Simulation summary

formula  space group  functional  result
Ba2GaSe4  P21/m  r²SCAN+rVV10  number of 5p electrons per barium atom in filled states 6.0; centroid of the occupied Ba 5p PDOS (EF = 0) -12.65 eV; number of 4s electrons per gallium atom in filled states 1.0; centroid of the occupied Ga 4s PDOS (EF = 0) -7.54 eV; number of 4p electrons per gallium atom in filled states 1.9; number of 4p electrons per selenium atom in filled states 4.9
Y4MgGa12  Im-3m  r²SCAN  K0 75 GPa
C2H5Li2NO6S  Pna21  r²SCAN+rVV10  main component Vzz of the EFG tensor at N 1.96 ×10²¹ V/m²; electric field gradient asymmetry η at the nitrogen nucleus 0.34; unsigned quadrupole coupling constant (QCC) of N 0.969 MHz; highest NQR transition frequency for N 0.808 MHz; main component Vzz of the EFG tensor at S -1.12 ×10²¹ V/m²; electric field gradient asymmetry η at the sulfur nucleus 0.39
TaMnIr2  P4/mmm  r²SCAN  formation enthalpy -0.60 eV per atom
ZnMnBr4  R-3m  HSE  calculated direct band gap 4.25 eV
Ce7Pt3  P63mc  r²SCAN  Fermi-level DOS including spin-orbit effects 1.64 per eV per atom
Sr2Mg3Au6  R-3c  r²SCAN  small-sphere absorption in water over the 400–700 nm range 24 μm²/μm³; small-sphere absorption in water over the 700–1350 nm range 5.4 μm²/μm³
YNi4Pt  Cmmm  r²SCAN  Y 4d partial density of states at the Fermi level per eV per Y atom 0.27; Ni 3d partial density of states at the Fermi level per eV per Ni atom 0.75; Pt 5d partial density of states at the Fermi level per eV per Pt atom 0.32
BiTi8O7  Cmmm  r²SCAN  elastic stiffness constant C11 311 GPa; elastic stiffness constant C12 84.7 GPa; elastic stiffness constant C13 133 GPa; elastic stiffness constant C22 321 GPa; elastic stiffness constant C23 73.7 GPa; elastic stiffness constant C33 283 GPa
Zr2RhPd  Amm2  r²SCAN  energy width ΔE of the hyperbolic window 0.00 eV; mean imaginary dielectric constant ε₂ due to interband transitions at wavelengths of 800 to 2500 nm 36
Pd6AuGe  P4/mmm  r²SCAN  reflectance at 450 nm 56 %; reflectance at 550 nm 59 %; reflectance at 633 nm 61 %; reflectance at 650 nm 61 %
BaMgRuIn2  P4/mmm  r²SCAN  ⟨q_Bader⟩(Ba) 1.17 e; ⟨q_Bader⟩(Mg) 1.28 e; ⟨q_Bader⟩(Ru) -2.03 e; ⟨q_Bader⟩(In) -0.21 e
Y6PtS5  C2/m  r²SCAN  g(EF) 0.27 per eV per atom
Y2TiPd9  P4/mmm  r²SCAN  interband ε2 at 0.5 eV 16; interband ε2 at 0.75 eV 7.3; interband ε2 at 1 eV 12; interband ε2 at 1.25 eV 14; interband ε2 at 1.5 eV 28; interband ε2 at 2 eV 26
KPbCeBr6  P-31c  r²SCAN+U  main component Vzz of the EFG tensor at K 0.136 ×10²¹ V/m²; electric field gradient asymmetry η at the potassium nucleus 0.00; unsigned quadrupole coupling constant (QCC) of K 0.199 MHz; highest NQR transition frequency for K 0.099 MHz; main component Vzz of the EFG tensor at Pb 2.48 ×10²¹ V/m²; electric field gradient asymmetry η at the lead nucleus 0.00
BiNb4Se8  Imm2  r²SCAN  net spin moment μS from a spin-orbit calculation 0.47 μB per formula unit